When Ti4CoCu8Al3 (space group P4/mmm) (at 8 GPa) is calculated with EAM (force field), the volume is 13.2 Å³/atom.
When Ta2Ir5RuC4 (space group I4/mmm) is calculated with TM, the calculated band gap is 0.00 eV.